A neutral Nb antisite on the Co site in Al5CoNb [P4/mmm] (vs. pure elements, 28 atoms/cell) was studied in HSE06 (remark: doubtful: it includes the strain energy of another functional's geometry), where its defect formation enthalpy ΔH_f equals 3.02 eV.
Within r²SCAN+D4+SOC, Al2AsBP2(100) [I-4m2] (thickness t = 5.5 Å) is found to have a calculated VBM–CBM gap of 0.00 eV.
Ga2Sr5(001) [C2/c] (thickness t = 8.1 Å) was studied in HSE06, where its work function φ equals 2.68 eV.
A Fe atom occupying a Cr lattice site in AlCr [Fd-3m] (1-in-16 replacement) was studied in mBEEF, where its calculated electronic gap between occupied and empty levels equals 0.000 eV.
Within HSE06, CoFe2Ni4Pt5 [P1] is found to have a calculated VBM–CBM gap of 0.00 eV.
C4HfMoTa2(010) [C2/m] (thickness t = 4.7 Å) was studied in r2SCAN, where its surface formation energy equals 3.46 J m⁻².
Within r2SCAN, a neutral In vacancy (site 1 of 2) in YIn3Te4 [R-3m] (32-atom cell) is found to have a mean outward NN displacement Δr around the defect of 0.026 Å and a max. displacement of host atoms of 0.447 Å.
AuPd2Ta [Fmmm] was studied in r2SCAN, where its calculated VBM–CBM gap equals 0.00 eV.